Simulation summary

With r2SCAN, we obtain for PtSe in P4_2/m, #84 a lattice parameter a of 6.763 Å, a lattice parameter c of 6.949 Å, a ρ_calc of 11.46 g/cm3, an average nearest-neighbor distance of 2.442 Å and a min. internuclear distance of 2.433 Å.